PBEsol predicts that NbMo₂Pt (space group P4/mmm, no. 123) has an elastic stiffness c13 of 224.8 GPa, an elastic stiffness c33 of 298.0 GPa, an elastic stiffness c44 of 129.6 GPa, a direction-averaged ωp of 7.399 eV, an ωp (basal plane) of 7.333 eV and an intraband plasma frequency ωp (E ∥ c) of 7.529 eV. r2SCAN gives double perovskite Sr₂AlTaO₆ ((110) biaxial strain, ε = +2%) a theoretical density of 6.554 g cm⁻³, a mean distance to the closest neighbouring atom of 2.098 angstrom, a minimum first-shell distance around O of 1.922 angstrom, a longest O–X distance (X = first-shell neighbor) of 2.003 angstrom and a lattice strain Δd/d0 of the (110) planes of -1.145 %. WC gives MgCd₂SSe₂ (space group P3m1, no. 156) (remark: doubtful: the gap is so narrow that the bands may be inverted) a mh* (harmonic average over directions) of 0.561 mₑ. AM05 predicts that TiSi (space group P4/mmm) (on the lattice of TiAl) (remark: doubtful) has an electronic density of states near the Fermi level (within about 0.2 eV) of 0.575 states/eV per atom. MACE-MPA-0+D3(BJ) (machine-learned potential) gives LiAlO₂ (space group I4̄2d, no. 122) a frequency of the lowest Γ-point optical mode (negative values denote imaginary frequencies) of 287.5 1/cm. r2SCAN predicts that cubic CsVF₃ (remark: doubtful) has a me* of 1.58 mₑ. HSE06 predicts that L12 NiPt₃ (remark: doubtful) has a spin polarization ratio near the Fermi energy of -43.38 %. EAM (force field) predicts that Cu₃Al₅ (space group Amm2, no. 38) (remark: doubtful: it relaxed to a cell whose proportions differ from the given one's by over 8%) has an atomic volume of 15.0 Å3/atom.